{"compound": "C_O defect near the interface between amorphous HfO2 and the amorphous InGaZnO4 beneath it", "system": "1.0 Å into the a-InGaZnO4 from interface 2", "method": "TASK", "remark": "one site in one model; one charge is only metastable; the glass itself may hold the carrier; the same calculation in HSE06 missed its lab check", "transition level above valence band of amorphous InGaZnO4 (+4/-2) [eV]": 2.59, "transition level above valence band of amorphous InGaZnO4 (-1/-2) [eV]": 2.49}
{"compound": "thermal ALD of Rh on Rh(111) from Rh(acac)3, then AlH3(N(CH3)3)", "system": "doses: 10 Pa for 2 s then 100 Pa for 10 s, with 5 s purges, acac: acetylacetonate", "method": "a mean-field microkinetic model on rev-vdW-DF2 (worse than guessing on published processes)", "remark": "this model missed its lab check; the model has no sink for the precursor's carbon, so any that stays limits growth; the cycles deposit an excess of the co-reactant's metal, with solid RhAl favoured; the co-reactant alone keeps depositing its own metal", "net Rh growth per cycle (100 °C) [atoms/nm²]": 0.00}
{"compound": "Al-O bond-breaking reaction in wet etching of Al silicate (cluster model [Al(OH)3-OSi(OH)3]⁻) by aqueous HCl", "system": "via initial addition of the incoming ligand to the metal, 1 M etchant as a preformed complex, 3 added explicit waters", "method": "ωB97M-V/SMD//B3LYP-D4", "remark": "this method missed its lab check; the metal has fewer neighbors than in many solids, so may react far more easily than its film; the metal may hold too few waters; ωB97M-V's barriers on metals are below measured ones; forms with a further bridge, which can be much lower, were left out", "log10 of the Eyring rate per bond in s⁻¹ (25 °C, 1 mol/L of preassociated etchant)": 4.1}
{"compound": "HZO", "space_group": "No. 7", "system": "nearest-neighbor V_O–Ga_Hf pair, O site, CN = 2 Hf + 1 Zr, ⟨d⟩ = 2.11 Å, M = 1 μB (q = 0) and 0 μB (q = -1)", "method": "DD-r²SCAN", "remark": "one charge is never the lowest (negative U); such values missed their lab check", "vertical emission energy if radiative (electron capture at charge 0) [eV]": 0.92, "vertical photoionization energy (electron release from charge -1) [eV]": 4.32}
{"compound": "an O vacancy near the interface of HfO2/SiO2 on Si(110)", "system": "0.9 Å into the amorphous HfO2 from interface 2, the first interface of SiO2 with HfO2, total charge +1, reaction: H in the O vacancy → the vacancy + H on a nearby anion", "method": "HSE06 + transition-state theory with a kT/h prefactor", "remark": "one path at one site in one model; not checked against measurements", "log10 of the zero-point-corrected forward rate per second (at 125 °C)": -26.2, "log10 of the zero-point-corrected forward rate per second (at 400 °C)": -10.0}
{"compound": "H-terminated diamond(111) (one H per surface C atom)", "system": "gain peak (mostly the C-H stretch of CH bonded to three C; the lower in wavenumber of 2 such) in the infrared difference spectrum (after less before, reacting groups only, field normal to the surface, 20 cm-1 line width) of the step C-H* + Hf(NMe2)4 → C-Hf(NMe2)3* + HNMe2, supercell cross-section 0.9 nm²", "method": "r²SCAN+rVV10", "remark": "not checked against measurements; the product may have lower forms", "infrared intensity gained (per cell, as that of one line of the same height) [km/mol]": 23}
{"compound": "the fourth transition state in the aqueous cleavage of the Si-O bond of Si(OSiH3)F2-OSiH3 (a cluster model of SiO2) by acid hydrolysis with H3O⁺", "system": "6 further explicit waters, etchant at 1 mol/L, associative path; at this point: Si-O breaks", "method": "ωB97M-V/SMD//B3LYP-D4", "Si-O Wiberg bond order (bond to the leaving group)": 0.20, "intrinsic atomic orbital charge on the central Si [e]": 2.01, "intrinsic atomic orbital charge on the leaving O [e]": -0.87}
{"compound": "substitutional Cu at the Ni site of the Si-terminated NiSi2(111)/Ti-terminated TiN(111) coincident-site heterointerface", "system": "area per solute 0.88 nm², supercell with 7:12 surface cells, rotation angle 10.9°, in-plane strains in TiN of -2.8% and -2.8%", "method": "RPBE", "remark": "the same calculation in r2SCAN missed its lab check; an idealized interface, with no sites tried inside the TiN; the conductor would break within itself first", "Rice-Wang change in the work of separation per solute atom (negative if embrittling) (solute on the NiSi2 fracture surface) [eV]": 0.26}
{"compound": "diamond cubic Si", "space_group": "Fd-3m", "system": "Pt on Si's site next to Se on Si's site, charge +1, spin 1/2, about C1 symmetry, nucleus: Si with 4 Si at 2.35 to 2.38 Å, 3.85 Å from the atom with the most spin", "method": "DFT-HSE06", "remark": "sensitive to the k-mesh", "net spin on the atom (in its Voronoi cell) [electrons]": 0.037, "net s spin on the atom (in its PAW sphere) [electrons]": 0.004, "net p spin on the atom (in its PAW sphere) [electrons]": 0.012, "net d spin on the atom (in its PAW sphere) [electrons]": 0.001}
{"compound": "amorphous In-Ga oxide (In:Ga = 3:1)", "system": "In atom (with a share of the trapped electrons; neighbours O at 2.15, 2.19, 2.23, 2.25 and 2.51 Å; nearest metal Ga at 2.87 Å; 5.15 Å from the defect) at interstitial H (charge -1; as a hydroxyl; nearest metals In at 2.4 Å, In at 2.6 Å, In at 2.8 Å, In at 2.8 Å and In at 3.5 Å)", "method": "DFT-r2SCAN", "remark": "not checked against measurements; a learned potential made the glass; it may ionize in a larger cell; metals trap two of the electrons, and in HSE06 such forms are almost never as stable as charge +1; includes a lasting rearrangement of the glass; without the cell's charged background, about 0.2 eV higher per unit of positive charge; with the core hole its sign may differ", "initial-state In 1s binding-energy shift (relative to its element's mean in the defect-free film) [eV]": 0.05, "initial-state In 1s binding-energy shift (relative to the same atom without the defect) [eV]": -0.10}
{"compound": "(-111) surface of monoclinic HfO2, hydroxylated with 2.3 terminal and 2.3 bridging OH groups per nm², after addition of 0.8 HCl per nm²", "system": "recoil ejection of H2O from the surface, COM kick to H2O along the outward normal, E_recoil = 1.709 eV, 1 O-Hf bond to slab, group's O at depth 0.59 Å from topmost atom, A_cell = 1.31 nm², T = 0 K, one run", "method": "r²SCAN molecular dynamics", "remark": "may be off, as the trajectory didn't conserve energy well", "gain in potential energy (at 13.3 fs) [eV]": 0.46, "gain in potential energy (at 28.3 fs) [eV]": 0.92, "gain in potential energy (at 47.8 fs) [eV]": 1.17, "gain in potential energy (at 70.3 fs) [eV]": 1.28, "gain in potential energy (at 97.3 fs) [eV]": 1.32}
{"compound": "Mg-substituted BP (F-43m, B-site dopant fraction 6.25%, dopant concentration 2.7×10²¹ cm⁻³)", "system": "neutral dopants on a regular lattice, r2SCAN cell of the dopant-free crystal, SOC off", "method": "LAK on r²SCAN geometries", "remark": "not checked against measurements; its carriers are neither clearly free nor bound; the valence band edge is ill-defined", "computed mean energy of the impurity band in the gap (above the valence band edge) [eV]": 0.08, "computed bottom of the impurity band in the gap (above the valence band edge) [eV]": -0.41, "computed top of the impurity band in the gap (above the valence band edge) [eV]": 0.57, "filling of the impurity band in the gap [%]": 59, "share on Mg of the impurity band in the gap [%]": 4, "share on Mg's neighbors of the impurity band in the gap [%]": 37}
{"compound": "Al(C2H5)2I adsorbed on Al/Cu-terminated θ-CuAl2(101)", "method": "detailed balance with unit sticking on r²SCAN+rVV10//rev-vdW-DF2", "remark": "the same calculation in rev-vdW-DF2 missed its lab check on binding energies; a bond is so stretched that an adsorbate may be little more than its pieces", "log10 of the desorption rate constant in s⁻¹ (200 °C)": -3.2, "log10 of the desorption rate constant in s⁻¹ (300 °C)": 0.2, "log10 of the desorption rate constant in s⁻¹ (400 °C)": 2.6}
{"compound": "rutile tin dioxide", "space_group": "No. 136", "system": "Pd_Sn defect, spin state with total moment 0 μB for defect charge 0 and 1 μB for defect charge -1", "method": "DFT-HSE06", "remark": "from an extrapolated curve; such values missed their lab check", "relaxation energy (charge -1, from the geometry of charge 0) [eV]": 1.08, "Huang Rhys factor (charge -1, from the geometry of charge 0)": 20}
{"compound": "bare Pnma-NiSi(010) (shortest cell edge along b)", "system": "surface Si atom (bonded to 4 Ni and Si, and to Ti and I of the adsorbate; level with the adsorbate-free surface's top heavy atom) beside intact adsorbed TiI4, coverage 0.89 × 10¹⁴ cm⁻²", "method": "r²SCAN on r²SCAN+rVV10 geometries", "remark": "the thin slab distorts; the surface is metastable, as it has a lower form; partly dissociated, with a bond stretched by over 18%; at best metastable, as a reacted form is lower", "Bader charge of Si (ground state) [e]": 0.25, "Bader charge of Si (with the core hole, counting its charge) [e]": -0.51}
{"compound": "W2N", "space_group": "I41/amd", "system": "free-standing 0.79 nm thick (001) film, 12 atomic layers, both faces W-terminated and cut 0.14 Å above the next N layer, 300 K, current along the more conductive in-plane <100> axis", "method": "PBEsol + non-self-consistent spin-orbit coupling on rescaled r²SCAN geometries", "remark": "not checked against measurements", "ballistic conductance per width [G₀/nm]": 7.49, "ballistic conductance per cross-sectional area [×10¹⁵ S/m²]": 0.741, "ratio to the bulk's ballistic conductance per area": 0.833, "ratio to the bulk's conductivity (at the same constant relaxation time)": 0.845}